With AM05, we obtain for YAlV2O8 (space group I-4) a hole mass (harmonic mean over directions) of 1.673 m_e.